When Ta3Rh2Ir [P4/mmm] is calculated with r2SCAN (remark: metallic, and in good metals electrons carry most of the heat), the bulk over shear modulus is 2.79, the longitudinal sound speed is 4.89 km/s, the transverse sound speed is 2.41 km/s, the mean sound speed is 2.70 km/s, the Debye temperature is 322 K and the minimum lattice thermal conductivity is 0.86 W/(m K).

We ran r2SCAN on tetragonal HfPd2Ag [P4/mmm] (remark: metallic, and in good metals electrons carry most of the heat) and found that its bulk over shear modulus is 2.75, its longitudinal sound speed is 4.36 km/s, its transverse sound speed is 2.16 km/s, its mean sound speed is 2.42 km/s, its Debye temperature is 281 K and its minimum lattice thermal conductivity is 0.73 W/(m K).

We ran r2SCAN on YPd4Al [Cmmm] (remark: metallic, and in good metals electrons carry most of the heat) and found that its bulk over shear modulus is 2.96, its longitudinal sound speed is 4.90 km/s, its transverse sound speed is 2.36 km/s, its mean sound speed is 2.66 km/s, its Debye temperature is 306 K and its minimum lattice thermal conductivity is 0.80 W/(m K).

When triclinic CuSnF6 [P-1] is calculated with r2SCAN, the bulk over shear modulus is 1.19, the longitudinal sound speed is 3.53 km/s, the transverse sound speed is 2.22 km/s, the mean sound speed is 2.44 km/s, the Debye temperature is 309 K and the minimum lattice thermal conductivity is 0.80 W/(m K).